r²SCAN+D3(BJ) gives Ba3Ru2O7 (I4/mmm, tetragonal) (remark: doubtful: it includes the strain energy of another functional's geometry) a formation energy of -2.2 eV per atom.
LDA gives the (001) surface of lithium hexafluorostannate (P4_2/mnm, tetragonal) (4.6 Å thick) a conduction band minimum below the vacuum level of 3.5 eV.